Computed values

[r2SCAN] RuPd2Al3 (P4/mmm): distance between the nearest ruthenium and aluminum atoms = 2.57 angstrom, distance between the nearest palladium and aluminum atoms = 2.61 angstrom